CuSi2 [Fm-3m] by RPA@PBEsol (remark: doubtful: it includes the strain energy of another functional's geometry) → formation energy 0.29 eV per atom
Zr5NbC5 [C2/m] by HSE06 → formation energy -0.90 eV per atom
RuGe2 [#140] by PBEsol → formation energy -0.20 eV per atom
HgIn4Sb4Te [#160] by LDA (remark: doubtful: it includes the strain energy of another functional's geometry) → formation energy -0.09 eV per atom
Co6GaAl5 [#65] by r2SCAN+rVV10 (remark: doubtful: it includes the strain energy of another functional's geometry) → formation energy -0.48 eV per atom
Cs4Cu2PBi [#38] by r²SCAN → formation energy -0.37 eV per atom
YAgSSe [#4] by MACE-MPA-0 (machine-learned potential) → formation energy -1.29 eV per atom
Hf2TlC [P63/mmc] by AM05 (remark: doubtful: it includes the strain energy of another functional's geometry) → formation energy -0.70 eV per atom